Simulation summary

Task: estimate the HSE06 result for PdAu6Ga [I4/mmm].
Answer: formation energy per atom -0.16 eV atom⁻¹

Q: What does LDA give for BaScTe2F [P4/mmm]?
A: The formation energy per atom is -2.22 eV atom⁻¹.

Task: estimate the r²SCAN result for Th4N2As2SO [C222, orthorhombic].
Answer: formation energy per atom -2.01 eV atom⁻¹

Q: What does r²SCAN give for MoTa2Se4 [C2/m, monoclinic]?
A: The formation energy per atom is -0.66 eV atom⁻¹.

Task: estimate the HSE06 result for BeZnSi2As4 [C2, monoclinic].
Answer: formation energy per atom -0.29 eV atom⁻¹

Task: estimate the LAK result for Cu4P3Se4 [P-1, triclinic] (remark: doubtful: it includes the strain energy of another functional's geometry).
Answer: formation energy per atom -0.20 eV atom⁻¹

Task: estimate the mBEEF result for Pb4CdSe3Te2 [R-3m, rhombohedral] (remark: doubtful: it includes the strain energy of another functional's geometry).
Answer: formation energy per atom -0.46 eV atom⁻¹

Task: estimate the BEEF-vdW result for ZnAsP [C2, monoclinic] (remark: doubtful: it includes the strain energy of another functional's geometry).
Answer: formation energy per atom 0.09 eV atom⁻¹

Task: estimate the r2SCAN+rVV10 result for Mn4FePtNi4 [P4/m].
Answer: formation energy per atom -0.31 eV atom⁻¹

Q: What does TM give for K3NbSe2Te2 [Fmm2, orthorhombic] (remark: doubtful: it includes the strain energy of another functional's geometry)?
A: The formation energy per atom is -0.95 eV atom⁻¹.

Q: What does TM give for VSi2C3 [Cmc21] (remark: doubtful: it includes the strain energy of another functional's geometry)?
A: The formation energy per atom is -0.03 eV atom⁻¹.

Q: What does PBEsol give for Li2CuIn [F-43m, cubic]?
A: The formation energy per atom is -0.23 eV atom⁻¹.

Task: estimate the PET-OMat-S (machine-learned potential) result for ordered Ba0.75Ca0.25Te [P4/mmm, tetragonal].
Answer: formation energy per atom -1.72 eV atom⁻¹

Q: What does optB86b-vdW give for LaMg5 [F-43m, cubic] (remark: doubtful: it includes the strain energy of another functional's geometry)?
A: The formation energy per atom is -0.02 eV atom⁻¹.

Task: estimate the BEEF-vdW result for Ta4Ag [I4/m].
Answer: formation energy per atom 0.22 eV atom⁻¹

Task: estimate the r²SCAN result for ZrTi2SnS8 [P3m1, trigonal] (remark: doubtful: it includes the strain energy of another functional's geometry).
Answer: formation energy per atom -1.32 eV atom⁻¹

Task: estimate the PET-OMat-S (machine-learned potential) result for Al7Mn2 [C2/m, monoclinic].
Answer: formation energy per atom -0.19 eV atom⁻¹

Task: estimate the PBEsol result for InMnVH6 [P312, trigonal].
Answer: formation energy per atom 0.12 eV atom⁻¹

Q: What does SevenNet-l3i5 (machine-learned potential) give for ZrSeS [P-4m2, tetragonal]?
A: The formation energy per atom is -1.41 eV atom⁻¹.

Task: estimate the r2SCAN+rVV10 result for H2Zn2O3 [P-3m1, trigonal].
Answer: formation energy per atom -1.37 eV atom⁻¹

Q: What does vdW-DF-C09 give for RhAgPtNiAl4 [Pmmm] (remark: doubtful: it includes the strain energy of another functional's geometry)?
A: The formation energy per atom is -0.67 eV atom⁻¹.

Task: estimate the OFR2 result for Au8AgSi2 [C2/m, monoclinic] (remark: doubtful: it includes the strain energy of another functional's geometry).
Answer: formation energy per atom 0.05 eV atom⁻¹

Task: estimate the PET-OMat-S (machine-learned potential) result for Ti2CrIr2NiAl2 [P-4m2, tetragonal].
Answer: formation energy per atom -0.73 eV atom⁻¹

Q: What does PBEsol give for ordered Cs0.75Rb0.25I [Im-3m, cubic]?
A: The formation energy per atom is -1.68 eV atom⁻¹.

Task: estimate the r2SCAN+D3(BJ) result for ScSe3 [Cmcm, orthorhombic].
Answer: formation energy per atom -1.17 eV atom⁻¹

Q: What does PET-OMAD-S (machine-learned potential) give for Cs2Cd2PBi [P4mm, tetragonal]?
A: The formation energy per atom is -0.33 eV atom⁻¹.

Task: estimate the BEEF-vdW result for WCu3 [I4/mmm, tetragonal].
Answer: formation energy per atom 0.48 eV atom⁻¹

Task: estimate the PBEsol result for BaTiSe3 (barium titanium selenide) [Pm-3m, cubic].
Answer: formation energy per atom -1.46 eV atom⁻¹

Q: What does HSE06 give for SnIrSSe3 [Pm, monoclinic] (remark: doubtful: it includes the strain energy of another functional's geometry)?
A: The formation energy per atom is -0.38 eV atom⁻¹.

Q: What does LDA give for BaTaRhO6 [P312] (remark: doubtful: it includes the strain energy of another functional's geometry)?
A: The formation energy per atom is -2.30 eV atom⁻¹.

Task: estimate the r2SCAN+D4 result for ordered Mg0.4Hg0.6Se0.2S0.2Te0.6 [C2221, orthorhombic] (remark: doubtful: it includes the strain energy of another functional's geometry).
Answer: formation energy per atom -0.53 eV atom⁻¹

Q: What does LAK give for La6C2InSb [Fm-3m, cubic] (remark: doubtful: it includes the strain energy of another functional's geometry)?
A: The formation energy per atom is -0.60 eV atom⁻¹.